1. Be3ZnTe3S in R3m: HSE12 calculated band-gap energy 2.84 eV
2. CuCd2ScTe4 in I-42m, at the lattice parameters of CuCd2GaTe4: LAK calculated band-gap energy 1.48 eV
3. Y3Ni4Ge4 in Immm: r²SCAN+rVV10 calculated band-gap energy 0.00 eV
4. Pt3CoCu6Al2 in Cm: r2SCAN calculated band-gap energy 0.00 eV
5. SrMoFeP2 in I-4m2, spins 120° spiral: HSE06 calculated band-gap energy 0.00 eV
6. Cs2PtSb2 in Cmcm: HSE06 calculated band-gap energy 1.30 eV
7. Ge5SnS5Se in P3m1, at 4.5 GPa: HSE06 calculated band-gap energy 0.00 eV
8. Mg4PdRh in Cmmm: PBEsol calculated band-gap energy 0.00 eV
9. RbAg2PS4 in I-42m: r²SCAN+D3(BJ) calculated band-gap energy 1.62 eV
10. strontium iron niobate in C2/m, ε_[010] = +1.2%, uniaxial: HISS (remark: not the ground state) calculated band-gap energy 3.67 eV [lab value: unstrained Sr2FeNbO6 (cubic double perovskite, Fm-3m): band gap = 2.06 eV]
11. ferroelectric lithium tantalate: HSE06@PBE calculated band-gap energy 5.65 eV [lab value: band gap = 4.7 eV]
12. MnCo2Sn in Fm-3m, +3% uniaxial strain along [110], other dimensions held: HSE06 calculated band-gap energy 0.00 eV